DFT results

formula; space group; method; energy separation between the spin-up and spin-down valence band maxima [eV]; conduction band edge splitting ΔEc between spin channels [eV]
CsPbMoF₆; Imma; r2SCAN+U; 1.27; 0.09
Li4Ni3Mn(PO4)4; Pm; r2SCAN+U; 1.25; 0.05
CaMg₂NpO₆; R3; r2SCAN+U; 0.10; 0.15
Tl₂InNpI₆; R3; r2SCAN+U; 0.24; 0.68
C₈H₂₄FeN₂Se₁₀Sn₄; I-4; r2SCAN+rVV10; 0.64; 0.02
CaFeV(P₂O₇)₂; P1; r2SCAN+U; 1.59; 1.95
BaHoFe4O7; P1; r2SCAN+U; 0.23; 0.43
Tl₂Np₂ZrSe₆; C2/m; r2SCAN+rVV10; 0.95; 0.25
Li₂PuMo₂O₁₀; P-1; r2SCAN+U; 0.22; 0.34
MgCr3(SO4)6; R3; r2SCAN+U; 0.59; 2.48
TaMoO₄; I4₁md; r2SCAN+U; 0.47; 0.23
titanium borate (TiBO₃); C2/c; r2SCAN+U; 2.69; 0.52
sarcopside-type nickel phosphate; -; r2SCAN+U; 0.25; 0.09
TlNp₆O₁₈; P1; r2SCAN+U; 0.63; 0.11
TlCeMo2O8; P-3m1; r2SCAN+U; 2.87; 0.04
TaMoO₅; C2/c; r2SCAN+U; 0.60; 0.50
Cs₂CoPd₃F₁₂; P-1; r2SCAN+U; 0.01; 0.00
KGd(SO4)2; P-1; r2SCAN; 0.00; 1.61
Sr2FeAs2O6; C2/m; r2SCAN+U; 0.38; 0.39
MoP₂O₇; Pa-3; r2SCAN+U; 1.62; 1.16
CrIrF6; R-3; r2SCAN+U; 0.16; 0.28
Fr2NiMnF6; R3m; r2SCAN+U; 0.35; 0.61
AgCuF₅; C2/m; r2SCAN+U+rVV10; 0.95; 0.58
Rb₃GdI₆; C2; r2SCAN+rVV10; 0.03; 0.91
Li₄Y₃NpTe₈; R-3m; r2SCAN+rVV10; 0.57; 0.13
BaCaNiF₆; P-31c; r2SCAN+U; 0.12; 0.35
Bi₂NpO₆; Pnnm; r2SCAN+U; 0.00; 0.24
Cu3B6O12·H2O; Fdd2; r2SCAN+U; 0.07; 0.00
miguelromeroite (Mn₅(HAsO₄)₂(AsO₄)₂·4H₂O); -; r2SCAN+U; 0.35; 0.08
Ba₃CeMnS₆; R-3c; r2SCAN+rVV10; 1.17; 0.23
V₃OF₇; C222₁; r2SCAN+U; 3.62; 1.31
NaSrTiF₆; P2₁2₁2₁; r2SCAN+U; 4.56; 0.65